Computed values

1. GaAl3N4 (gallium aluminum nitride) (P-43m), carbon on the nitrogen site, site fraction 1/16: PBEsol unit-cell edge length a 4.425 Å, doped-site bond distance d_avg, averaged over the 4 nearest neighbours 1.957 Å, ΔV_atom/V_atom 1.087 %